When the Bi₂OS₂(001)/BaO(100) heterojunction, lattice match 2 is calculated with r2SCAN+rVV10 with HSE06 band edges, the valence band lineup (film measured from the substrate) is -0.554 eV and the conduction band lineup (film measured from the substrate) is -2.84 eV.
We ran r2SCAN+rVV10 with HSE06 band edges on the Bi₂Se₃(0001)/cubic CdSe(111)A heterojunction and found that its valence band lineup (film measured from the substrate) is 0.800 eV and its conduction band lineup (film measured from the substrate) is -0.369 eV.